Compound, System, Functional, Remark, Solute segregation energy to the energetically preferred site from a substitutional site in bulk TiSi₂ (negative if bound) [eV]
substitutional Sb on Si sites at the (131) twin boundary of C54-TiSi₂, "area per solute 0.73 nm², axis convention a < b < c", RPBE, not checked against measurements, -0.03